First-principles data

compound	space group	method	result
Cl8Ga2NaTl	R-3, No. 148	r2SCAN + spin-orbit coupling	valence-band spin-splitting energy 0.00 meV; linear-in-k valence-band spin-splitting parameter 0.00 eV Å; spin-orbit-induced spin splitting in the conduction band 0.00 meV; conduction band spin splitting parameter α_c 0.00 eV Å
KPbSe2Tl	C2/m, No. 12	r2SCAN + spin-orbit coupling	valence-band spin-splitting energy 0.00 meV; linear-in-k valence-band spin-splitting parameter 0.00 eV Å; spin-orbit-induced spin splitting in the conduction band 0.00 meV; conduction band spin splitting parameter α_c 0.00 eV Å
AlNaRb2Sb2	Ibam, No. 72	r2SCAN + spin-orbit coupling	valence-band spin-splitting energy 0.00 meV; linear-in-k valence-band spin-splitting parameter 0.00 eV Å; spin-orbit-induced spin splitting in the conduction band 0.00 meV; conduction band spin splitting parameter α_c 0.00 eV Å
ZnH4C4O4	C2/c, No. 15	r2SCAN + spin-orbit coupling	valence-band spin-splitting energy 0.00 meV; linear-in-k valence-band spin-splitting parameter 0.00 eV Å; spin-orbit-induced spin splitting in the conduction band 0.00 meV; conduction band spin splitting parameter α_c 0.00 eV Å
O6PtRb2Y2	C2/m, No. 12	r2SCAN + spin-orbit coupling	valence-band spin-splitting energy 0.00 meV; linear-in-k valence-band spin-splitting parameter 0.00 eV Å; spin-orbit-induced spin splitting in the conduction band 0.00 meV; conduction band spin splitting parameter α_c 0.00 eV Å
C14H8CdN4O4	P21/c	r2SCAN + spin-orbit coupling	valence-band spin-splitting energy 0.00 meV; linear-in-k valence-band spin-splitting parameter 0.00 eV Å; spin-orbit-induced spin splitting in the conduction band 0.00 meV; conduction band spin splitting parameter α_c 0.00 eV Å
BaSbO2At	Cmcm	r2SCAN + spin-orbit coupling	valence-band spin-splitting energy 0.00 meV; linear-in-k valence-band spin-splitting parameter 0.00 eV Å; spin-orbit-induced spin splitting in the conduction band 0.00 meV; conduction band spin splitting parameter α_c 0.00 eV Å
benitoite-type Ge3O9TaTl	-	r2SCAN + spin-orbit coupling	valence-band spin-splitting energy 19 meV; spin-orbit-induced spin splitting in the conduction band 10 meV; conduction band spin splitting parameter α_c 0.13 eV Å
C14H15ClO2S	P-1, No. 2	r2SCAN + spin-orbit coupling	valence-band spin-splitting energy 0.00 meV; linear-in-k valence-band spin-splitting parameter 0.00 eV Å; spin-orbit-induced spin splitting in the conduction band 0.00 meV; conduction band spin splitting parameter α_c 0.00 eV Å
AlLiO8S2	C2/m, No. 12	r2SCAN + spin-orbit coupling	valence-band spin-splitting energy 0.00 meV; linear-in-k valence-band spin-splitting parameter 0.00 eV Å; spin-orbit-induced spin splitting in the conduction band 0.00 meV; conduction band spin splitting parameter α_c 0.00 eV Å
NaPb2AcS4	I4/mmm	r2SCAN + spin-orbit coupling	valence-band spin-splitting energy 0.00 meV; linear-in-k valence-band spin-splitting parameter 0.00 eV Å; spin-orbit-induced spin splitting in the conduction band 0.00 meV; conduction band spin splitting parameter α_c 0.00 eV Å
C24H22N8O8Zn	P-1, No. 2	r2SCAN + spin-orbit coupling	valence-band spin-splitting energy 0.00 meV; linear-in-k valence-band spin-splitting parameter 0.00 eV Å; spin-orbit-induced spin splitting in the conduction band 0.00 meV; conduction band spin splitting parameter α_c 0.00 eV Å